We ran DD-r2SCANH with spin-orbit coupling on SbTeBr in Pnma and found that its energy by which the lowest direct gap exceeds the band gap with the DD-r2SCANH functional is 0.10 eV. When LiBO2 in I-42d is calculated with DD-r2SCANH, the energy by which the lowest direct gap exceeds the band gap with the DD-r2SCANH functional is 0.05 eV. When PbP2S6 in Fdd2 is calculated with DD-r2SCANH with spin-orbit coupling, the energy by which the lowest direct gap exceeds the band gap with the DD-r2SCANH functional is 0.30 eV. When Sc6Ti2O13 in Amm2 is calculated with DD-r2SCANH, the energy by which the lowest direct gap exceeds the band gap with the DD-r2SCANH functional is 0.02 eV. We ran DD-r2SCANH with spin-orbit coupling on KCu3S2 in P-3m1 and found that its energy by which the lowest direct gap exceeds the band gap with the DD-r2SCANH functional is 0.34 eV. We ran DD-r2SCANH with spin-orbit coupling on ZnBeTe2 in P-4m2 and found that its energy by which the lowest direct gap exceeds the band gap with the DD-r2SCANH functional is 0.34 eV. We ran DD-r2SCANH on Be2Al2O5 in C2221 and found that its energy by which the lowest direct gap exceeds the band gap with the DD-r2SCANH functional is 0.10 eV. When HgZn2AsI3 in Pmm2 is calculated with DD-r2SCANH with spin-orbit coupling, the energy by which the lowest direct gap exceeds the band gap with the DD-r2SCANH functional is 0.02 eV. We ran DD-r2SCANH with spin-orbit coupling on AgVWO6 in Cc and found that its energy by which the lowest direct gap exceeds the band gap with the DD-r2SCANH functional is 0.06 eV. When ordered ZnSe0.5S0.5 in P-4m2 is calculated with DD-r2SCANH with spin-orbit coupling, the energy by which the lowest direct gap exceeds the band gap with the DD-r2SCANH functional is 0.00 eV. When CuAlGeSiAs4 in I-4 is calculated with DD-r2SCANH with spin-orbit coupling, the energy by which the lowest direct gap exceeds the band gap with the DD-r2SCANH functional is 0.30 eV. When GeN in Cmc21 is calculated with DD-r2SCANH with spin-orbit coupling, the energy by which the lowest direct gap exceeds the band gap with the DD-r2SCANH functional is 0.00 eV. We ran DD-r2SCANH with spin-orbit coupling on TlInF6 in R-3 and found that its energy by which the lowest direct gap exceeds the band gap with the DD-r2SCANH functional is 0.00 eV. We ran DD-r2SCANH with spin-orbit coupling on β-YF3 and found that its energy by which the lowest direct gap exceeds the band gap with the DD-r2SCANH functional is 0.00 eV. When KSi3As3 in Pmn21 is calculated with DD-r2SCANH with spin-orbit coupling, the energy by which the lowest direct gap exceeds the band gap with the DD-r2SCANH functional is 0.04 eV. When C10H17 in P-1 is calculated with DD-r2SCANH, the energy by which the lowest direct gap exceeds the band gap with the DD-r2SCANH functional is 0.05 eV. When ZnGeO3 ilmenite is calculated with DD-r2SCANH with spin-orbit coupling, the energy by which the lowest direct gap exceeds the band gap with the DD-r2SCANH functional is 0.19 eV. We ran DD-r2SCANH with spin-orbit coupling on Cs2HgSiTe4 in C2/c and found that its energy by which the lowest direct gap exceeds the band gap with the DD-r2SCANH functional is 0.00 eV. When NaYCd2Te4 in P-3m1 is calculated with DD-r2SCANH with spin-orbit coupling, the energy by which the lowest direct gap exceeds the band gap with the DD-r2SCANH functional is 0.17 eV. We ran DD-r2SCANH with spin-orbit coupling on scheelite ZrGeO4 and found that its energy by which the lowest direct gap exceeds the band gap with the DD-r2SCANH functional is 0.16 eV. We ran DD-r2SCANH with spin-orbit coupling on YBiO3 in P4/nmm and found that its energy by which the lowest direct gap exceeds the band gap with the DD-r2SCANH functional is 0.15 eV. We ran DD-r2SCANH with spin-orbit coupling on hexagonal YAlO3 in P63/mmc and found that its energy by which the lowest direct gap exceeds the band gap with the DD-r2SCANH functional is 0.36 eV. We ran DD-r2SCANH on AlSiPN4 in P21/m and found that its energy by which the lowest direct gap exceeds the band gap with the DD-r2SCANH functional is 0.45 eV. When Na2SnGeI3Br3 in R3 is calculated with DD-r2SCANH with spin-orbit coupling, the energy by which the lowest direct gap exceeds the band gap with the DD-r2SCANH functional is 0.00 eV.